Calculations on a surface O atom (bonded to 2 Si, and to Hf of the adsorbate; 1.3 Å below the adsorbate-free surface's top heavy atom) beside intact adsorbed HfCl4 on α-cristobalite SiO2(101) slab with single (Q3) silanols at a coverage of 4.9 nm⁻² (θ = 0.61 nm⁻²) with r²SCAN ΔSCF on r²SCAN+rVV10 geometries (remark: its lab check passed, but had no case like this) yield a core-level O 1s binding energy (from the vacuum level of the adsorbate-free surface, calibrated to one measured line) of 538.97 eV, a core-level O 1s binding-energy shift (relative to the substrate's own line) of 1.00 eV, an initial-state part of the O 1s shift (relative to the substrate's own line) of 1.27 eV and a final-state (screening) part of the O 1s shift (relative to the substrate's own line) of -0.27 eV. Calculations on the mean line of the regular O atoms inside the amorphous Al2O3 in a stack of Al2O3 on arsenic-terminated (001) In0.5Ga0.5As with r²SCAN ΔSCF on HSE06 geometries (remark: one small model of the interface; the alloy is an ordered stand-in) yield a core-level O 1s binding energy (from the valence band maximum of In0.5Ga0.5As, calibrated to one measured line) of 532.39 eV. Calculations on a surface O atom (bonded to H and 2 Al, and to In of the adsorbate; donating 2 H bonds to O; 0.1 Å above the adsorbate-free surface's top heavy atom) beside intact adsorbed InMe3 on hydroxylated α-Al2O3(0001) (15.3 bridging OH/nm²) (θ = 0.73 nm⁻²) with HSE06 ΔSCF on r²SCAN+rVV10 geometries (remark: its lab check passed, but had no case like this) yield a core-level O 1s binding energy (from the vacuum level of the adsorbate-free surface, calibrated to one measured line) of 535.83 eV and a core-level O 1s binding-energy shift (relative to the substrate's own line) of 1.67 eV. Calculations on a surface O atom (bonded to 2 Ru, and to Hf of the adsorbate; 0.5 Å above the adsorbate-free surface's top heavy atom) beside intact adsorbed HfI4 on Ru(0001), with a quarter layer of O in hcp hollows (2×2) (coverage 0.99 per nm²) with PBEsol ΔSCF on r²SCAN+rVV10 geometries (remark: its lab check passed, but had no case like this; partly dissociated, with a bond stretched by over 18%; a bond of the surface opens) yield a core-level O 1s binding energy (from the Fermi level, calibrated to one measured line) of 530.26 eV. With r²SCAN ΔSCF, we obtain for an added O atom (bonded to 5 Ti at 2.05 to 2.24 Å; 2.4 Å into the electrode from the electrode's outer plane) at interstitial O (2.4 Å into the electrode from the electrode's outer plane) in a stack of MIM structure with a monoclinic ZrO2(010) dielectric, TiN(001) electrodes and 5.5 × 10¹⁴ cm⁻² of excess O (remark: atoms' shifts narrowly missed their lab check; one small model of the interface; includes a wider rearrangement of the stack; atoms move off their sites) a core-level O 1s binding energy (from the Fermi level, calibrated to one measured line) of 530.72 eV. With r²SCAN ΔSCF on r²SCAN+rVV10 geometries, we obtain for an O atom (bonded to H and C, and to Hf of the surface; donating an H bond to O) of intact adsorbed MeOH on OH-terminated m-HfO2(-111) (terminal OH: 2.3 nm⁻², bridging OH: 2.3 nm⁻²) (θ = 0.76 nm⁻²) (remark: its lab check passed, but had no case like this) a core-level O 1s binding energy (from the vacuum level of the adsorbate-free surface, calibrated to one measured line) of 537.99 eV, a core-level O 1s binding-energy shift (relative to the substrate's own line) of 2.78 eV, an initial-state part of the O 1s shift (relative to the substrate's own line) of 1.25 eV and a final-state (screening) part of the O 1s shift (relative to the substrate's own line) of 1.53 eV. With PBEsol ΔSCF on r²SCAN+rVV10 geometries, we obtain for an O atom (bonded to H and C, and to Si of the surface; donating an H bond to O) of intact adsorbed acetylacetone (enol) on bare NiSi(010), in the setting Pnma, whose b is the shortest axis (coverage 0.89 per nm²) (remark: its lab check passed, but had no case like this; the thin slab distorts; the surface is metastable, as it has a lower form) a core-level O 1s binding energy (from the Fermi level, calibrated to one measured line) of 533.39 eV. Calculations on a surface O atom (bonded to 3 Zr, and to Mo of the adsorbate; 1.1 Å below the adsorbate-free surface's top heavy atom) beside the adsorbed product of the step O-H* + MoO2Cl2 → O-MoO2Cl* + HCl on hydroxylated m-ZrO2(-111) at a bridging OH coverage of 4.5 nm⁻² (θ = 0.75 nm⁻²) with r²SCAN ΔSCF on r²SCAN+rVV10 geometries (remark: its lab check passed, but had no case like this; the product may have lower forms) yield a core-level O 1s binding energy (from the vacuum level of the adsorbate-free surface, calibrated to one measured line) of 534.67 eV, a core-level O 1s binding-energy shift (relative to the substrate's own line) of 0.01 eV, an initial-state part of the O 1s shift (relative to the substrate's own line) of 0.04 eV and a final-state (screening) part of the O 1s shift (relative to the substrate's own line) of -0.03 eV. Calculations on an O atom (in C2H7InNO; bonded to H and In; accepting an H bond from O, donating an H bond to O) of the adsorbed product of the step O-In(NMe2)2* + H2O → O-In(NMe2)(OH)* + HNMe2 (earlier: In(NMe2)3 monomer binds at O-H and loses NMe2 as HNMe2) on non-crystalline InGaZnO4 carrying 6.9 OH per nm² of surface (θ = 0.86 nm⁻²) with PBEsol ΔSCF on r²SCAN+rVV10 geometries (remark: its lab check passed, but had no case like this; one small patch, and a learned potential made the glass; the surface is metastable, as it has a lower form; the product may have lower forms) yield a core-level O 1s binding energy (from the vacuum level of the adsorbate-free surface, calibrated to one measured line) of 536.27 eV and a core-level O 1s binding-energy shift (relative to the substrate's own line) of 1.63 eV. With r²SCAN ΔSCF, we obtain for an O atom (bonded to 3 Hf at 2.02 to 2.17 Å; 4.4 Å into the monoclinic HfO2(010) from the electrode's outer plane) in a stack of monoclinic HfO2(010) between Mo(110) electrodes (remark: atoms' shifts narrowly missed their lab check; one small model of the interface; the oxide's binding energies are probably too high) a core-level O 1s binding energy (from the Fermi level, calibrated to one measured line) of 530.75 eV. Calculations on a surface O atom (bonded to 3 Mo, and to Si of the adsorbate; 0.3 Å above the adsorbate-free surface's top heavy atom) beside reacted SiH3(NMe2) (split into C2H8NSi (on Mo and O) and H (on Mo)) on Mo(110) with one threefold-site O atom per two top-layer Mo atoms (2×1 periodicity) (θ = 0.89 nm⁻²) with PBEsol ΔSCF on r²SCAN+rVV10 geometries (remark: its lab check passed, but had no case like this; other products may be lower) yield a core-level O 1s binding energy (from the Fermi level, calibrated to one measured line) of 531.93 eV. With HSE06 ΔSCF on r²SCAN+rVV10 geometries, we obtain for an O atom (bonded to C; one of 3 alike) of gaseous tricarbonyl(methylcyclopentadienyl)manganese (Mn(MeCp)(CO)3) (one molecule in free space) (remark: its lab check passed, but lacked some of these elements) a core-level O 1s binding energy (from the vacuum level, calibrated to one measured line) of 538.85 eV and a core-level O 1s binding-energy shift (relative to O bonded to 2 H in gaseous H2O) of -1.05 eV.